DFT results

Crystal, Symmetry, System, Theory, Remark, Result
amorphous oxide with a metal composition of In:Ga:Zn = 10:1:1, -, "In atom (bonded to 5 O at 2.10 to 2.19 Å), quenched, defect-free, sample ID 1", r2SCAN meta-GGA, "such values missed their lab check, which had only other elements; a learned potential made the glass", C_Q(¹¹⁵In) 193 MHz; quadrupolar asymmetry 0.59
gas-phase reaction [InEtCl2]2 → 2 InEtCl2, -, -, PBE0-D3(BJ), -, enthalpy of dissociation at 298 K 134.7 kJ mol⁻¹; molar reaction entropy Δ_rS_m at 298 K and 1 bar 199 J/(mol K)
hydrogenated amorphous silicon-carbon alloy (a-SiC:H) with 42 at.% H (model composition Si40C44H60), -, "reaction Si-CH3 + HF → Si-F + CH4 of one molecule with one Si-CH3 bond, 3-bond average, typical sites", r2SCAN on r2SCAN+rVV10 geometries, the same calculation in r2SCAN+rVV10 missed its lab check on reaction energies; the glass is a bond-switching model, "reaction energy (relative to the gas-phase molecule and pristine glass, by-product in the gas phase, negative if exothermic) -1.86 eV"
amorphous oxide with a metal composition of In:Ga:Zn = 1:3:6, -, "Zn atom (bonded to 4 O at 1.88 to 1.99 Å), quenched, defect-free, sample ID 1", r2SCAN meta-GGA, such values missed their lab check; a learned potential made the glass, ⁶⁷Zn quadrupolar coupling constant C_Q -17.0 MHz; quadrupolar asymmetry 0.79
C15 Au2Na, -, r2SCAN-relaxed structure, HSE06 + Boltzmann transport with a constant mean free path, not checked against measurements, "transverse ordinary magnetoresistance Δρ/ρ_0 (three-axis mean, B × mean free path = 100 T·nm) 1.2 %; transverse ordinary magnetoresistance Δρ/ρ_0 (three-axis mean, B × mean free path = 1000 T·nm) 41 %; three-axis-averaged longitudinal orbital magnetoresistance at Bλ = 100 T·nm 0.50 %; three-axis-averaged longitudinal orbital magnetoresistance at Bλ = 1000 T·nm 26 %"
Rh2P, Fm-3m, -, HSE06 hybrid DFT, not checked against measurements, "resistivity–mean free path product, constant-λ approximation 9.67 ×10⁻¹⁶ Ω m²"
a-In-Ga-O (cation ratio In:Ga = 1:2), -, "Ga atom (neighbours O at 1.81, 1.84, 1.86 and 1.91 Å; nearest metal Ga at 2.71 Å; 3.41 Å from the defect) at an O vacancy (charge +2; the missing O was bonded to 1 In and 2 Ga; nearest metals Ga at 2.1 Å, In at 2.1 Å, Ga at 2.2 Å, Ga at 2.6 Å and Ga at 3.4 Å)", LAK ΔSCF on r2SCAN geometries, "not checked against measurements; a learned potential made the glass; includes a lasting rearrangement of the glass; without the cell's charged background, about 0.2 eV higher per unit of positive charge", ΔE_B(Ga 2p) with respect to the pristine-film Ga average 0.42 eV
polar orthorhombic Hf0.5Zr0.5O2 (space group Pca2₁), -, "film orientation (101), -3% biaxial strain, Hf16Zr16O64 simulation cell, one quasi-random structure", r2SCAN+rVV10, -, average volume per cation 32.38 Å3; average polar anion displacement relative to the fluorite structure 0.309 Å; mean of the two in-plane normal stresses (positive in tension) -13.2 GPa